First-principles data

We ran HSE06 on Y adatom on free-standing monolayer h-BN (remark: not checked against measurements) and found that its neutral formation energy referenced to hcp Y is 3.82 eV.

When the gas-phase dissociation Si(nPr)Cl⁻ → SiCl + nPr⁻ is calculated with ωB97M-V//ωB97X-D3(BJ) (remark: not checked against measurements), the fragmentation energy at 0 K is 3.92 eV.

We ran PBEsol on the As interstitial in c-BP (charge -1) (remark: from a small supercell, whose images affect the defect strongly) and found that its distance between As and its 2nd closest neighboring P atom is 2.49 Å, its As–P stretching force constant for the 2nd nearest P atom is 4.9 eV/Å², its separation between arsenic and its 3rd closest neighbouring phosphorus atom is 2.55 Å and its As–P stretching force constant for the 3rd nearest P atom is 4.7 eV/Å².

We ran RPBE//r2SCAN+rVV10 on the etch step (*O)3SiF + HF(g) → (*O)2SiF2 + *OH (HF breaking the Si-O back bond) on amorphous SiO₂ slab with an areal density of 4.1 OH per nm² (at a site where one Si atom starts bonded to F at 1.59, O at 1.60, O at 1.63, O at 1.63 Å, 1.45 nm² cell) (remark: r2SCAN+rVV10 missed its lab check on barriers; one patch of a glass that a learned potential made; one site of one small amorphous model; the reference surface relaxed to a lower form; the surface is metastable, as it has a lower form) and found that its activation barrier relative to the adsorbed state is 1.24 eV, its energy of the TS referenced to the separated reactants is 0.87 eV and its reverse barrier is 1.66 eV.

We ran r2SCAN+rVV10 on a C atom (in CO; bonded to O, and to Si of the surface) of reacted W(CO)6 (split into C5O5W (on Si) and CO (on Si)) on bare Si(100) p(2×2) surface with tilted dimers (coverage 0.85 per nm²) (remark: other products may be lower) and found that its C–O bond length is 1.14 Å, its C–Si bond length to the surface is 1.85 Å and its height h above the top non-H atom of the adsorbate-free slab is 1.0 Å.

We ran HSE06 ΔSCF on r2SCAN+rVV10 geometries on a surface O atom (bonded to H and Zr, and to Cl of the adsorbate; 0.8 Å above the adsorbate-free surface's top heavy atom) beside reacted ClF3 (split into ClF (on O) and 2 × F (on Zr)) on hydroxylated m-ZrO₂(-111) slab with 4.5 bridge-bonded OH per nm² of surface (coverage 0.75 per nm²) (remark: its lab check passed, but had no case like this; other products may be lower; less sure, as electrons probably drifted into a level that the hole pulls down) and found that its O 1s binding energy (referenced to the vacuum level of the adsorbate-free surface, calibrated to one measured line) is 538.64 eV and its oxygen 1s core-electron binding energy shift (ΔCEBE) from the same level in the substrate is 4.00 eV.

When polar orthorhombic (Pca21) HfO2 with Be on 9.38% of the cation sites and compensating vacancies on 4.69% of the O sites (stress-free, one quasi-random Hf29Be3O61 cell) is calculated with r2SCAN+rVV10 (remark: the polar phase is strongly distorted; a more distorted form of the stress-free polar phase is lower), the volume/cation is 32.84 Å3 and the mean displacement of the anions along the polar axis from the cubic fluorite positions is 0.240 Å.

When wurtzite Al₀.₆₇Sc₀.₃₃N with Mg on 12.5% of the cation sites and compensating vacancies on 4.17% of the N sites (stress-free, one quasi-random Al26Sc16Mg6N46 cell, single domain) is calculated with PBEsol (remark: the same calculation in r2SCAN+rVV10 missed its lab check), the piezoelectric charge coefficient (d33) is 60.2 pm/V, the piezoelectric charge coefficient (d31) is -20.2 pm/V, the piezoelectric charge coefficient (d15) is -2.6 pm/V and the substrate-clamped piezoelectric response d33,f along c is 23.85 pm/V.

When a C atom (bonded to 2 H and 2 C; one of 2 alike) of intact adsorbed BuNH2 on a-Al₂O₃ functionalized with OH at 7.2 groups/nm² (coverage 0.90 per nm²) is calculated with r2SCAN on r2SCAN+rVV10 geometries (remark: one small patch, and a learned potential made the glass; the surface is metastable, as it has a lower form), the Bader atomic charge q(C) in the electronic ground state is 0.02 e, the Bader charge of C with the core hole (hole charge included) is -1.07 e, the core-hole-induced increase in the adsorbate's Bader electron count (overestimates CT) is 0.07 and the range of initial-state C 1s core-level shifts among like atoms (max − min) is 0.22 eV.

We ran r2SCAN on wz-AlN:Y (8.33 at.% of cations) with Y in unbroken [0001] columns (stress-free, Al44Y4N48 cell) and found that its ε⊥(0) relative to c at fixed strain is 8.57 and its ε∥(0) for E ∥ c at fixed strain is 9.92.

We ran transition-state theory on r2SCAN+rVV10 on the reaction [C2H5O]* + Mo(cht)(CO)3 → [C2H5O]Mo(cht)(CO)2* + CO (Mo(cht)(CO)3 = tricarbonyl(cycloheptatriene)molybdenum) at a full inhibitor layer of ethanol (bound by EtOH → C2H5O* + ½ H2; 5.9 per nm²) on clean (110) facet of Mo (1.54 nm² cell, gas at 10 Pa) (remark: not checked against measurements; a spectator ligand has slipped on or left its metal; from a constrained structure, not a true saddle; the constraint may raise the top; with estimated vibrations) and found that its log10 of the net turnover frequency in s⁻¹ at 150 °C, neglecting competing reactions is -22.4, its log10 of the net turnover frequency in s⁻¹ at 250 °C, neglecting competing reactions is -18.9 and its log10 of the net turnover frequency in s⁻¹ at 350 °C, neglecting competing reactions is -16.6.

When an O vacancy holding one H in amorphous In-Ga-Zn oxide (In:Ga:Zn = 10:1:1) (18 sampled sites that can trap electrons, Fermi level at the conduction band minimum) is calculated with HISS (remark: a learned potential made the glass; not checked against measurements), the share of sites most stable in charge state +1 is 100 %.